PBEsol+U run on PbLa2TiO6 (R-3, #148) finished: hole mass (harmonic mean over directions) = 0.882 m_e
GGA-PBEsol run on BeMg3Se4 (R3m) finished: hole mass (harmonic mean over directions) = 0.478 m_e
mBEEF run on PbMgSnSe3 (Imm2, #44) (remark: doubtful) finished: hole mass (harmonic mean over directions) = 0.274 m_e
DFT-LDA run on Hf2PtNiGe2 (R3m, #160) finished: hole mass (harmonic mean over directions) = 0.586 m_e
r²SCAN run on Sr2SnSe3 (P-3m1) finished: hole mass (harmonic mean over directions) = 0.500 m_e
r2SCAN-L run on CsTlBa2Br6 (R3, #146) (remark: doubtful) finished: hole mass (harmonic mean over directions) = 7.417 m_e
GGA-PBEsol run on Sr2La2O2Te3 (C2/m, #12) finished: hole mass (harmonic mean over directions) = 0.381 m_e, shear modulus (Hill average) = 18.54 GPa, Young's modulus (Hill average) = 48.11 GPa, Poisson's ratio (Hill average) = 0.297, longitudinal speed of sound in a polycrystal = 3.382 km/s
HSE run on ZnSc2SnN4 (I-4, #82) (remark: doubtful) finished: hole mass (harmonic mean over directions) = 2.219 m_e
r²SCAN run on SrYAuSTe2 (Cmcm) finished: hole mass (harmonic mean over directions) = 0.297 m_e
mTASK run on Hg3NI3 (Pm) (remark: doubtful) finished: hole mass (harmonic mean over directions) = 0.981 m_e
GGA-PBEsol run on K2PI5 (I4mm, #107) finished: hole mass (harmonic mean over directions) = 1.056 m_e
r²SCAN run on Ba2Lu2Ag2SeS5 (Cm, #8) finished: hole mass (harmonic mean over directions) = 0.562 m_e